DFT results

| Formula | Symmetry | System | Theory | Result |
|---|---|---|---|---|
| A15 Mo3Ge | Pm-3n, No. 223 | substitutional Ni impurity at the Ge site, on 1 of 8 sublattice sites | optB88-vdW | average DOS within approximately ±0.4 eV of the Fermi level 0.526 states/eV per atom |
| In2GaAl2As5 | C2 | (100) surface, 13.9 Å film | r²SCAN | surface energy per unit area 1.02 J/m^2 |
| Co3Pt4Ni2 | C2/m, No. 12 | (100) surface, t_film = 7.8 Å | GGA-PBEsol | workfunction 4.83 eV |
| Ca2Zn2SiGe | P-6m2, No. 187 | - | r2SCAN+D3(BJ) | enthalpy of formation -0.59 eV per atom |
| CrAl5 | C2/c | Ga substituting for Al (next to 9 Al and 3 Cr), 1 in 30 | GGA-PBEsol | substitutional energy 0.19 eV |
| CsAgBr2 | - | (100)-cut slab, ca. 10 Å thick | GGA-PBEsol | electron affinity χ 3.24 eV |
| K3OBr | P4/mbm | (101) surface, 10.6 Å film | HISS | electron affinity χ 0.68 eV |
| V2CdBr6 | - | 2D form | r2SCAN+D3(BJ) | highest spin moment of any atom 2.714 μ_B |